1. ClF3 adsorption complex on clean Al(111), coverage 0.91 per nm², reacted: split into Cl (on Al) and 3 × F (on Al), 3 Cl-F bonds opened: r2SCAN+rVV10 (remark: some Bader basins are ill defined) Σq_Bader over the original adsorbate atoms -3.72 e